Computed values

[rSCAN] tetragonal NaK3OBr2 in #107 (remark: doubtful: it includes the strain energy of another functional's geometry): ΔE_mix vs. I4/mmm K4OBr2 and I4/mmm Na4OBr2 = 44.97 meV atom⁻¹